Simulation summary

Q: What does one-shot HSE06 on r2SCAN+rVV10 orbitals and geometries give for a freestanding (010)-oriented ZrO$_2$ thin film 6 cation layers thick, cut from the ferroelectric orthorhombic Pca2_1 phase (polar axis along c, 2×1 supercell, clean surfaces, 2 Al substituting for Zr in the second cation layer, 1 O vacancy, both per 54 Å² supercell) (remark: the same calculation in r2SCAN+rVV10 missed its lab check; the doped film is only metastable with the dopants in the middle; includes a rearrangement of a face with the dopants in the middle)?
A: The energy change on moving Al from the slab center to the given site (negative if downhill) is -0.076 eV per Al.